Computed values

compound & case & functional & N(E) within ~0.4 eV of E$_F$ [states/eV per atom] \\
\hline
fcc palladium & Ag$_{Pd}$ center, 1/27 substitution & PBEsol & 1.688 \\